{"formula": "monoclinic O8Si3Sn", "sg": "C2", "xc": "PBE", "G_Hill [GPa]": 23.45, "VRH Young's modulus [GPa]": 41.73}
{"formula": "rock-salt hafnium carbide", "xc": "PBEsol", "remark": "without LO-TO splitting", "highest optical phonon frequency at Γ [cm^-1]": 456}
{"formula": "monoclinic GeSi3", "sg": "P2/m", "xc": "Tersoff (force field)", "frequency of the lowest Γ-point optical mode (negative values denote imaginary frequencies) [cm^-1]": 133.3}
{"formula": "tetragonal Sr2HfZrO6 (strontium hafnium zirconium oxide)", "sg": "I4/m", "case": "biaxially strained by -0.5% in the (001) plane", "xc": "LDA", "electron effective mass [m_0]": 0.65}
{"formula": "orthorhombic Co2RuPdSi8 (cobalt ruthenium palladium silicide)", "sg": "Pmm2", "xc": "r2SCAN", "formation energy [eV per atom]": -0.3}
{"formula": "B2NAs", "sg": "R3m", "xc": "PBEsol", "theoretical density [g/cc]": 4.735, "nearest-neighbor distance averaged over all atoms [Å]": 1.714, "lattice constant a [Å]": 3.003, "lattice constant c [Å]": 14.89, "avg. NN distance at the As site (4 neighbors) [Å]": 1.968}
{"formula": "trigonal BiSb2Se3", "sg": "P3m1", "case": "same cell size and shape as BiSb2Te3", "xc": "PBE+D3(BJ)", "remark": "doubtful", "D(E) averaged from about 0.4 eV below to about 0.4 eV above EF [states/eV per atom]": 0.146}
{"formula": "cubic RuGe (ruthenium germanide)", "sg": "Pm-3m", "xc": "r²SCAN+rVV10", "volume per atom [Å3/atom]": 14}
{"formula": "MoSe2", "case": "sheet", "xc": "HSE06@PBE", "theoretical band gap [eV]": 2.1}
{"formula": "Al4P3As", "sg": "I-42m", "xc": "LDA", "formation energy [eV per atom]": -0.6}
{"formula": "orthorhombic IrNi3Si4 (iridium nickel silicide)", "sg": "Pmc2_1", "xc": "PBE+rVV10L", "remark": "doubtful: it includes the strain energy of another functional's geometry", "formation energy [eV per atom]": -0.6}
{"formula": "orthorhombic KLiAu2S2 (potassium lithium gold sulfide)", "sg": "Amm2", "case": "biaxially strained by -0.8% in the (001) plane", "xc": "GW (G₀W₀@PBE)", "theoretical band gap [eV]": 2.9}
{"formula": "GeS2SeSnTe", "case": "freestanding sheet", "xc": "PBE+rVV10L", "remark": "doubtful", "D(E) averaged from about 0.2 eV below to about 0.2 eV above EF [states/eV per atom]": 0.212}
{"formula": "tetragonal CaClP", "sg": "I4mm", "xc": "PET-OMat-S (machine-learned potential)", "remark": "without LO-TO splitting", "highest optical phonon frequency at Γ [cm^-1]": 365}
{"formula": "TiNbO4", "sg": "R-3m", "xc": "revPBE", "D(E) averaged from about 0.2 eV below to about 0.2 eV above EF [states/eV per atom]": 0.615, "spin polarisation in the vicinity of the Fermi level [%]": 97.50, "largest atomic spin magnetic moment [μ_B]": 0.453}
{"formula": "orthorhombic ScPb2TaO6 (scandium lead tantalum oxide)", "sg": "Amm2", "xc": "SevenNet-0+D3(BJ) (machine-learned potential)", "G_Hill [GPa]": 46.69, "VRH Young's modulus [GPa]": 123.0, "νH": 0.318, "longitudinal wave velocity of the polycrystalline aggregate [km/s]": 4.452, "polycrystalline shear wave velocity [km/s]": 2.302, "Debye temperature from elastic constants [K]": 319.3}
{"formula": "orthorhombic Ge2HfSi2Ti", "sg": "F222", "xc": "MACE-MPA-0 (machine-learned potential)", "incompressibility [GPa]": 138}
{"formula": "hexagonal SbSi", "sg": "P-6m2", "xc": "PBE", "formation energy [eV per atom]": 0.6}
{"formula": "orthorhombic Ta3S2 (tantalum sulfide)", "sg": "Aem2", "case": "(100) in-plane biaxial strain of +3%, no out-of-plane cell relaxation", "xc": "CHGNet 0.3.0 (machine-learned potential)", "strain energy per atom [meV/atom]": 15.03, "average in-plane stress (tensile positive) [GPa]": 4.363}
{"formula": "Li4Fe4As3Bi", "sg": "P4mm", "case": "no spin", "xc": "rVV10", "remark": "doubtful: it includes the strain energy of another functional's geometry", "relative energy vs. the run started from ferromagnetic order [meV per Fe atom]": 9.38}
{"formula": "monoclinic HfZrTi2Si4 (hafnium zirconium titanium silicide)", "sg": "Pm", "xc": "PET-OMat-S (machine-learned potential)", "volume per atom [Å3/atom]": 16}
{"formula": "tetragonal Pb2TiSnO6 (lead titanium tin oxide)", "sg": "P4/mmm", "xc": "PBEsol", "hole effective mass (harmonic mean over directions) [m_0]": 0.464}
{"formula": "trigonal As5In6N", "sg": "P31m", "case": "biaxially strained by +1.2% in the (0001) plane", "xc": "r2SCAN", "theoretical band gap [eV]": 0.0}
{"formula": "SiGeO4", "sg": "I41md", "case": "-2% uniaxial strain along [001]", "xc": "rigid-ion Morse (force field)", "strain energy per atom [meV/atom]": 5.397, "uniaxial stress (tension positive) [GPa]": -9.950}
{"formula": "cubic TiPtSi (titanium platinum silicide)", "sg": "F-43m", "case": "(001) in-plane biaxial strain of -2.4%, no out-of-plane cell relaxation", "xc": "PBE", "remark": "without LO-TO splitting", "highest optical phonon frequency at Γ [cm^-1]": 316}
{"formula": "orthorhombic WNbO4 (tungsten niobium oxide)", "sg": "Pmmm", "xc": "PBE", "volume per atom [Å3/atom]": 12}
{"formula": "rock-salt GeS", "sg": "Fm-3m", "xc": "rev-vdW-DF2", "G_Hill [GPa]": 48.00, "VRH Young's modulus [GPa]": 115.3, "elastic modulus C11 [GPa]": 173.7, "elastic modulus C12 [GPa]": 9.46, "elastic modulus C44 [GPa]": 32.98, "νH": 0.201}
{"formula": "EuO", "sg": "Fm-3m", "case": "+1% uniaxial strain along [111]", "xc": "PBE", "remark": "doubtful", "D(E) averaged from about 0.2 eV below to about 0.2 eV above EF [states/eV per atom]": 0.720, "spin polarisation in the vicinity of the Fermi level [%]": 83.77}
{"formula": "GST124", "case": "freestanding sheet, in-plane strain: -1%, biaxial", "xc": "rSCAN", "remark": "doubtful", "ionisation energy [eV]": 4.6}
{"formula": "rhombohedral Co-Zn compound Co3Zn2", "sg": "R-3m", "case": "ISPIN = 1", "xc": "PBE", "D(E) averaged from about 0.4 eV below to about 0.4 eV above EF [states/eV per atom]": 1.563}
{"formula": "tetragonal CoMo8Sb4Si2", "sg": "I-42m", "xc": "PBE", "volume per atom [Å3/atom]": 17}
{"formula": "tetragonal Fe-Co-Pd compound Fe7Co4Pd3", "sg": "P4/mmm", "case": "same cell size and shape as Fe7Co4Ni3", "xc": "PBE", "nearest-neighbor distance averaged over all atoms [Å]": 2.463, "avg. NN distance at the Pd site (12 neighbors) [Å]": 2.636}